First-principles data

HSE06 at r2SCAN's lattice run on diamond cubic Si, oxygen on a lattice site (O_Si), charge -1, C2v symmetry, local vibrational mode: the highest of 2, an asymmetric Si-O-Si stretch finished: harmonic vibrational frequency (64-site supercell, single k-point) = 891 1/cm
PBE0-D3(BJ)//ωB97X-D3(BJ) run on gas-phase ion-pair process e⁻ + Bi(OH)2 → Bi(OH)⁺ + OH⁻ + e⁻ (remark: not checked against measurements) finished: thermochemical threshold Eth(0 K) = 8.92 eV
DD-PBE0 on HSE06 geometries run on InGaZnO4 in P2/m, substitutional lithium on the zinc site complexed with a hydrogen interstitial (Li_Zn–H_i), Ga and Zn ordered in rows, charge +1, spin 1/2, about C1 symmetry, nucleus: Zn with 4 O at 1.93 to 1.98 Å, 2.53 Å from the atom with the most spin (remark: the isotropic part lacks core polarization) finished: a_iso(⁶⁷Zn) = -16.6 MHz, ⁶⁷Zn dipolar hyperfine coupling T (A∥ = a_iso + 2T) = 1.83 MHz
r2SCAN+rVV10 run on a-SiO2 with an OH site density of 4.1 sites/nm², reaction O-H* + HfI4 → O-HfI3* + HI, 1.45 nm² surface unit cell (remark: this method missed its lab check on barriers; one patch of a glass that a learned potential made; the adsorbed and transition states count from slightly different forms of the surface; the slab has a lower form) finished: transition-state energy relative to the adsorbed state = 0.54 eV
B3LYP-D4/C-PCM run on the intermediate in the aqueous cleavage of the Ge-Si bond of Ge(SiH3)2F-SiH3 (a cluster model of SiGe) by water, 3 further explicit waters, in pure water, associative path; at this point: adduct (remark: a structure keeps a stray imaginary mode) finished: length of the Ge–Si bond to the leaving group = 2.395 Å, germanium–oxygen distance in the new bond = 2.513 Å, entering group–reaction centre–leaving group bond angle = 83 deg
r2SCAN+rVV10 run on Si(001)-(2×1) with spectator H adatoms and a single Ge atom in the closest equivalent top-layer site without a direct bond to the reaction site, reaction SiHCl3(g) → SiHCl2* + Cl* (dissociative adsorption) at the two atoms of one dimer (bare Si and bare Si), surface cell area 2.36 nm² finished: TS distance between the two Si atoms that become bonded = 3.08 Å, R(Cl-Si) in the transition-state geometry, new bond = 2.40 Å, d(Si–Cl) at the TS (bond cleaved) = 2.16 Å, lower bound on the imaginary frequency of the transition state = 100 1/cm
r2SCAN+rVV10 run on Hf0.5Zr0.5O2 (polar orthorhombic Pca2₁) doped with Sr on 3.12% of the cation sublattice and charge-balanced by vacancies on 1.56% of O sites, (001) film, biaxial strain ε = -2%, one quasi-random cation arrangement in a Zr16Hf15SrO63 cell finished: effective coordination number around O = 3.4, mean bond distance of O to its bonded neighbours = 2.121 Å
CCSD(T)//ωB97X-D3(BJ) run on process e⁻ + Zr(SH)3 → Zr(SH)2⁻ + SH (DEA, gas phase) (remark: not checked against measurements) finished: thermochemical threshold Eth(0 K) = 2.48 eV
r2SCAN+rVV10 run on Mo(110) surface with a 1/2 ML (2×1) oxygen overlayer in threefold sites, Cl atom (in Cl3Ti; bonded to Ti, and to Mo of the surface) of the adsorbed product of the step TiCl4 → TiCl3* + Cl*, adsorbed at a surface density of 0.89 × 10¹⁴ per cm² (remark: the product may have lower forms) finished: d(Cl–Ti) = 2.41 Å, Cl–Mo(surf) bond length = 2.52 Å, vertical offset Δz from the highest non-H atom of the pre-adsorption surface = 1.3 Å
scalar-relativistic Hartree-Fock run on nitrogen–argon neutral-atom pair in isolation, ΔE = E_pair − ΣE_atom, lowest electronic state identified (remark: not checked against measurements) finished: pair potential V(r) at r = 0.35 Å = 864.8 eV, pair potential V(r) at r = 0.4 Å = 624.2 eV, pair potential V(r) at r = 0.45 Å = 467.8 eV, pair potential V(r) at r = 0.5 Å = 361.6 eV, pair potential V(r) at r = 0.6 Å = 223.6 eV, pair potential V(r) at r = 0.7 Å = 132.8 eV
DD-r2SCAN run on Cu2O in Pn-3m, hydrogen interstitial complexed with a hydrogen interstitial (H_i–H_i), global-minimum configuration found for each charge state (remark: the supercell may bias an open shell's anisotropy; not checked against measurements) finished: minimum dE_f/dε over defect orientations for biaxial tensile strain in the (001) plane, q = +1, EF at the VBM = -44 meV/%, maximum dE_f/dε over defect orientations for biaxial tensile strain in the (001) plane, q = +1, EF at the VBM = 9 meV/%, minimum ∂E_form/∂ε over orientations, uniaxial tension along [110] with lateral relaxation, charge state +1, Fermi level at Ev = -19 meV/%, maximum strain derivative of the defect formation energy over orientations, uniaxial tension along [110], charge state +1, Fermi level at the VBM = 7 meV/%
LAK on r2SCAN geometries run on amorphous oxide with a metal composition of In:Ga:Zn = 1:3:2, Ga atom (bonded to 4 O; 3.00 Å from the defect) at interstitial H (charge -1; as H on metal; nearest metals Ga at 1.5 Å, Zn at 2.6 Å, Ga at 3.0 Å, Ga at 3.0 Å and Ga at 3.1 Å) (remark: such values missed their lab check; a learned potential made the glass; usually not the lowest form at this charge; the sign means little, as η is near 1) finished: gallium-71 quadrupolar coupling C_Q = -14.2 MHz
RPBE//r2SCAN+rVV10 run on bare Ru(0001), reaction HfCpCl3 → Hf(C5H5)Cl2* + Cl* (HfCpCl3 = trichloro(cyclopentadienyl)hafnium), 1.01 nm² cell (remark: r2SCAN+rVV10 missed its lab check on barriers) finished: energy of the transition state with respect to the separated reactants = -0.08 eV
PBEsol + defect scattering theory run on W in Im-3m, interstitial S (remark: spin-orbit coupling would change it) finished: residual resistivity per atomic percent in the dilute limit = 15.2 μΩ cm per at.%
LDA on r2SCAN+rVV10 geometries run on slab model of the monoclinic HfO2 (-111) surface (P21/c, free-standing, 6 cation layers), unpassivated (remark: not checked against measurements) finished: surface formation energy (mean of both faces) = 1.40 J/m², energy difference E − Em (m: bulk monoclinic P21/c phase) = 316.0 meV per cation, magnitude of the vacuum potential step across the slab = 0.00 eV
rev-vdW-DF2 run on CCHCHCHCCH2CH2CO* + O* → CCHCHCHCCHCH2CO* + OH* on Rh(211) (remark: not checked against measurements) finished: reaction energy for separately adsorbed reactants and products = -0.55 eV